According to r2SCAN+rVV10, the (110) surface of Si2TeS3 (P21/c) has a surface formation energy of 0.55 J/m².
At the r2SCAN+rVV10 level, the (001) surface of KIn2PTe2 (P-4m2) (remark: may be polar) shows a surface formation energy of 0.64 J/m².
According to r2SCAN, a (110)-oriented surface of Be3O13Si3Zn4 (#218) (remark: may be polar) has a surface formation energy of 1.86 J/m².
According to r2SCAN+rVV10, the (100) surface of BeGeN2 (P-4m2) has a surface formation energy of 2.84 J/m².
According to r2SCAN+rVV10, a (0001)-oriented surface of Al3BiIn2Sb4 (#160) (remark: may be polar) has a surface formation energy of 0.82 J/m².
At the r2SCAN level, a (100)-oriented surface of Ge2Pt2Sr (#14) shows a surface formation energy of 0.99 J/m².
According to r2SCAN, a (110)-oriented surface of γ-CuTi (#129) has a surface formation energy of 2.01 J/m².
At the PBEsol level, a (11-20)-oriented surface of Al6Cu3Y2Zn8 (#166) shows a surface formation energy of 1.33 J/m².
According to r2SCAN, a (100)-oriented surface of AsLaSSr (#216) has a surface formation energy of 0.49 J/m².
According to r2SCAN+rVV10, a (01-11)-oriented surface of Cd3Cu2I18Mg5 (#150) has a surface formation energy of 0.15 J/m².
At the r2SCAN+rVV10 level, the (21-31) surface of LaY3Rh3PtSbTe3 (R3m) (remark: may be polar) shows a surface formation energy of 1.25 J/m².
At the r2SCAN level, a (111)-oriented surface of AuInTi (#216) (remark: may be polar) shows a surface formation energy of 1.35 J/m².
At the r2SCAN+U+rVV10 level, a (001)-oriented surface of F4OW (#87) shows a surface formation energy of 0.02 J/m².
According to PBEsol, the (021) surface of Cr5C4N (Amm2) (no spin) has a surface formation energy of 3.98 J/m².
At the PBEsol level, a (110)-oriented surface of tetragonal BCr (nonmagnetic calculation) shows a surface formation energy of 3.33 J/m².
According to r2SCAN, a (211)-oriented surface of IrLaSb3 (#57) has a surface formation energy of 0.83 J/m².
According to r2SCAN, the (100) surface of Ca6CSb2O (Fm-3m) (remark: may be polar) has a surface formation energy of 0.95 J/m².
According to r2SCAN, a (10-2)-oriented surface of Al16Li8N32Nb5V3 (#1) (remark: may be polar) has a surface formation energy of 1.87 J/m².
At the r2SCAN level, a (100)-oriented surface of ErPt2 (#227) shows a surface formation energy of 1.60 J/m².
According to r2SCAN, a (001)-oriented surface of Au6CaY2 (#139) has a surface formation energy of 1.06 J/m².
According to r2SCAN, a (110)-oriented surface of O20Sb12Si (#82) has a surface formation energy of 0.18 J/m².
At the r2SCAN+rVV10 level, the (110) surface of Rb2GeCl6 (Fm-3m) shows a surface formation energy of 0.23 J/m².
At the r2SCAN+rVV10 level, a (20-25)-oriented surface of As7Cs2Li (#160) (remark: perhaps lowered by a distortion) shows a surface formation energy of 0.20 J/m².
At the r2SCAN+rVV10 level, a (201)-oriented surface of BeS3Si (#136) shows a surface formation energy of 0.45 J/m².
At the r2SCAN level, a (01-12)-oriented surface of BiHSrZn (#156) shows a surface formation energy of 0.59 J/m².
At the r2SCAN level, a (021)-oriented surface of BNb6Ta2 (#63) shows a surface formation energy of 2.66 J/m².
According to r2SCAN, a (102)-oriented surface of O4SnTi (#30) (remark: may be polar) has a surface formation energy of 1.46 J/m².
According to r2SCAN+rVV10, a (130)-oriented surface of Ba3Bi2O (#55) (remark: may be polar) has a surface formation energy of 0.64 J/m².
According to r2SCAN, a (01-18)-oriented surface of InSbSe4Tl2 (#166) has a surface formation energy of 0.16 J/m².
At the r2SCAN level, a (12-1)-oriented surface of Ca2O7Sc4 (#2) shows a surface formation energy of 0.77 J/m².
At the r2SCAN level, a (201)-oriented surface of BePt4S5 (#84) (remark: may be polar) shows a surface formation energy of 0.94 J/m².
According to r2SCAN, a (100)-oriented surface of BCo5Ge2 (#140) has a surface formation energy of 1.53 J/m².